ZnBeO<sub>2</sub> (110) surface [#122], 4.6 Å film | PBEsol (remark: doubtful: it includes the strain energy of another functional's geometry) | surface energy σ: 1.6 J/m²
Si<sub>2</sub>CGe (11-20) surface [#160], 8.3 Å film | LDA (remark: doubtful: the cell, or its vacuum, may be too small for this result) | surface energy σ: 0.7 J/m²
Ni<sub>2</sub>GeSi (010) surface [#11], 3.4 Å film | PBEsol | surface energy σ: 1.7 J/m²
bcc iron (111) surface [#229], 4.1 Å film | EAM (force field) | surface energy σ: 2.0 J/m²; vs observed: Fe (Im-3m): mean surface energy = 1.95 J/m²
MoPt2-type Pt<sub>2</sub>V (010) surface [#71], 9.4 Å film | MEAM (force field) | surface energy σ: 2.7 J/m²
Pd5PtGe3 [Amm2], (010) surface, 11.5 Å film | PBE (remark: doubtful: it includes the strain energy of another functional's geometry) | surface energy σ: 1.3 J/m²
cobalt distannide (101) surface [#140], 10.2 Å film | PBEsol | surface energy σ: 0.9 J/m²
zirconium diphosphide (010) surface [#62], 7.0 Å film | PBE | surface energy σ: 1.4 J/m²
ZrTi2N3 [Immm], (010) surface, 8.8 Å film | PBE | surface energy σ: 1.3 J/m²
Al2NP [P3m1], (11-20) surface, 7.0 Å film | PBEsol+D3 (remark: doubtful: it includes the strain energy of another functional's geometry) | surface energy σ: 0.7 J/m²
SnZnAsSb (11-20) surface [#160], 10.6 Å film | r²SCAN | surface energy σ: 0.5 J/m²
Zn<sub>4</sub>S<sub>3</sub>Se (11-20) surface [#156], 7.6 Å film | LDA | surface energy σ: 0.5 J/m²
chromium niobate (100) surface [#119], 5.8 Å film | PBEsol | surface energy σ: 1.1 J/m²
Al<sub>3</sub>InN<sub>4</sub> (11-20) surface [#156], 8.0 Å film | PBE (remark: doubtful: it includes the strain energy of another functional's geometry) | surface energy σ: 1.6 J/m²
B2 PdLi (110) surface, 10.4 Å film | r²SCAN (remark: doubtful: it includes the strain energy of another functional's geometry) | surface energy σ: 1.1 J/m²
MnP-type nickel monosilicide (100) surface [#62], 5.1 Å film | PBEsol | surface energy σ: 2.4 J/m²